{"formula": "BaPdTe", "sg": "I4_1md", "case": "H interstitial (H_i)", "xc": "r²SCAN+rVV10 with HSE06 band edges", "(-1/0) charge transition level above the VBM [eV]": 0.02, "(-1/0) charge transition level below the CBM [eV]": 1.06}
{"formula": "rutile SnO2", "sg": "P4_2/mnm", "case": "complex of a vacancy on the Sn sublattice and Ta incorporated on the Sn sublattice (V_Sn–Ta_Sn)", "xc": "r²SCAN", "remark": "Ta_Sn–v_Sn can rearrange into a lower defect; v_Sn(-4) may not be converged; v_Sn can rearrange into a lower defect", "complex binding energy for Ta_Sn^{+1} + V_Sn^{-4} -> (Ta_Sn-V_Sn)^{-3} (isolated defects minus complex) [eV]": 2.98}